Computed values

crystal, case, theory, remark, length of the new Ru-H bond in the product [Å]
"amorphous Si3N4 with 4.3 NH2 and 4.3 NH per nm², carrying the product of Ru(tmm)(CO)3 → Ru(tmm)(CO)2* + CO", "reaction Ru(tmm)(CO)2* + H2 → Ru(tmm)(CO)(H2)* + CO, 1.16 nm² cell", r²SCAN+rVV10, its edge-sharing tetrahedra may be unusually reactive; one patch of a glass that a learned potential made; the slab has a lower form, 1.74